Al2ClN, atomically thin sheet
functional: HSE06@PBE
calculated smallest direct gap: 3.542 eV

C2GeSi in P-6m2, +1% [0001] uniaxial strain
functional: PBE+D3(BJ)
hole effective mass (harmonic mean over directions): 0.526 m_e

LiO2Sb in Pmma, +3% equibiaxial strain in (001), other strain components zero
functional: HSE06@PBE
calculated electronic band gap: 2.6 eV

FeO3Ti in R3c, +1.6% [0001] uniaxial strain
functional: GGA-PBE
remark: doubtful: the gap is so narrow that the bands may be crossed or inverted
calculated smallest direct gap: 0.165 eV

Al3AsGa3P5 in P1
functional: PBE+D3+SOC
remark: doubtful
effective mass of electrons: 0.47 m_e

BaPbTi2O6 in Pm, -1% biaxial strain in the (001) plane
functional: PET-OMat-S+D3(BJ) (machine-learned potential)
volume: 13 A^3/atom

Ga2PBr in P3m1, on the lattice of Ga2PCl
functional: GGA-PBE
N(E) within ~0.4 eV of EF: 0.156 states/eV per atom

Pt3Fe in P4/mmm, +1.6% uniaxial strain along [100], other dimensions held
functional: DFT-LDA
remark: doubtful
strain energy: 4.136 meV atom⁻¹